Computed values

| formula | case | theory | remark | result |
|---|---|---|---|---|
| amorphous InGaZnO4 of low density (4.75 g/cm³) | O atom (bonded to 2 In and 2 Zn at 2.05 to 2.21 Å), defect-free, quenched sample 4 | r2SCAN with semicore states | such values missed their lab check; a learned potential made the glass | C_Q (e²qQ/h) of ¹⁷O 2.38 MHz |
| amorphous In-Ga-Zn oxide (In:Ga:Zn = 3:1:2) | O atom (bonded to 2 In and 1 Ga; 3.74 Å from the defect) at interstitial H (charge -1; as H on metal; nearest metals Zn at 1.8 Å, In at 1.9 Å, In at 2.8 Å, Zn at 3.1 Å and Ga at 3.3 Å) | HSE06 on r2SCAN geometries | such values missed their lab check; a learned potential made the glass; usually not the lowest form at this charge | C_Q (e²qQ/h) of ¹⁷O 5.34 MHz |
| In-Ga-Zn oxide (amorphous, 3:1:1 metal atomic ratio) | O atom (bonded to 2 In and 2 Zn; 3.81 Å from the defect) at an O vacancy (charge +2; the missing O was bonded to 3 In; nearest metals In at 2.1 Å, In at 2.2 Å, In at 2.3 Å, In at 3.2 Å and In at 3.3 Å) | HSE06 on r2SCAN geometries | such values missed their lab check; a learned potential made the glass | C_Q (e²qQ/h) of ¹⁷O 2.44 MHz |
| In-Ga-Zn oxide (amorphous, 5:1:6 metal atomic ratio) | O atom (neighbours Zn at 1.98 Å (which has 4 O), Zn at 2.00 Å (4 O), In at 2.04 Å (4 O); 3.4 Å from the defect) at interstitial H (charge -1; as H on metal; nearest metals Zn at 1.6 Å, In at 2.0 Å, Zn at 3.0 Å, Ga at 3.1 Å and Zn at 3.2 Å) | HSE06 on r2SCAN geometries | such values missed their lab check; a learned potential made the glass; usually not the lowest form at this charge | C_Q (e²qQ/h) of ¹⁷O -5.81 MHz; quadrupolar asymmetry 0.67 |
| In-Ga-Zn oxide (amorphous, 5:1:3 metal atomic ratio) | O atom (bonded to 2 In and 2 Zn; 3.25 Å from the defect) at an O vacancy holding one H (charge +1; as H on metal; the missing O was bonded to 1 Ga and 2 Zn; nearest metals Ga at 1.8 Å, Zn at 2.0 Å, Zn at 2.3 Å, Zn at 2.9 Å and Zn at 3.2 Å) | r2SCAN | such values missed their lab check; a learned potential made the glass | C_Q (e²qQ/h) of ¹⁷O 3.07 MHz; quadrupolar asymmetry 0.80 |